With RPBE on r2SCAN geometries, we obtain for the recoil ejection of Hf(NH3) from the surface of aminated monoclinic HfO2(001), with 3.8 bridging NH2 and 3.8 bridging OH per nm², then modified (added HF: 0.9 per nm²) (kick along the outward normal to the group Hf(NH3) as a whole, which has 5 Hf-O and 1 Hf-F bonds to the surface and whose Hf lies 2.72 Å below the highest atom, 1.06 nm² cell at 0 K) (remark: not checked against measurements) a single-point removal energy of neutral Hf(NH₃) with no geometry optimization of 22.14 eV.